r2SCAN+rVV10 gives one CO2 molecule in TiSi2O6 glass (at one cell's bottleneck, in a ring of 1 Ti, 7 Si and 8 O atoms, centred 1.98 Å from the nearest atom of the undisturbed glass, closest contact C to O 2.42 Å) (remark: a learned potential made the glass; for the intact gas, which may also react with the glass) a hopping distance for the barrier crossing of 3.8 Å, a largest net host-atom displacement for the hop across the barrier of 0.7 Å, a saddle-point energy of that single hop relative to its higher-energy endpoint (lower-precision settings) of 0.02 eV and a saddle-point energy of that single hop relative to its lower-energy endpoint (lower-precision settings) of 1.14 eV.